Task: estimate the BEEF-vdW result for double perovskite BiLuBa₂O₆.
Answer: volume per atom 16.2 Å³/atom

Task: estimate the DFT (PBEsol) result for Al₂ScLaO₆ (P3̄m1).
Answer: median photon energy hν for optical transitions 8.723 eV

Task: estimate the rMS-RPBEl result for Ti2CrRuN4 (P3m1).
Answer: DOS near EF (about ±0.2 eV) 0.585 states/eV per atom

Q: What does DFT (PBEsol) give for Bi₃Ba₆N₂ (I4/mmm) (+2% uniaxial strain along [110])?
A: The DOS near EF (about ±0.4 eV) is 1.133 states/eV per atom, the E(ε) − E(0) is 2.096 meV atom⁻¹ and the uniaxial stress (tension positive) is 0.809 GPa.

Task: estimate the HISS result for Ni₂NbMg (Fm3̄m).
Answer: volume per atom 13.7 Å³/atom

Q: What does DFT (PBEsol) give for K₂TeCl₄Br₂ (I4/mmm) (remark: without LO-TO splitting)?
A: The highest-frequency Γ mode without LO–TO splitting is 278 cm-1.

Q: What does DFT (PBEsol) give for Pt₉MnHf₂ (P4/mmm) (spins alternating (100) planes)?
A: The density is 19.45 g cm⁻³ and the mean NN distance is 2.777 Å.

Q: What does HSE06 hybrid DFT give for Pd₅FeSb (P4/mmm) (-1.5% uniaxial strain along [110])?
A: The calculated VBM–CBM gap is 0.00 eV.